r2SCAN+D3(BJ)-ATM gives hexachlorobenzene (C6Cl6) a hole mass (harmonic mean over directions) of 1.599 m_e.

HSE06 gives KNaTlPO4 in I-4, tetragonal (remark: doubtful) a hole mass (harmonic mean over directions) of 1.270 m_e.

rVV10 predicts that C7H3F2As in P21/m, monoclinic (at 4 GPa) (remark: doubtful: the cell isn't fully relaxed) has a hole mass (harmonic mean over directions) of 1.891 m_e.

PBEsol gives ZnTe in P6422, hexagonal (at 4 GPa) a hole mass (harmonic mean over directions) of 0.162 m_e. Experiment gives ZnTe (zincblende, F-43m) at ambient pressure a hole mass of 0.6 m_e.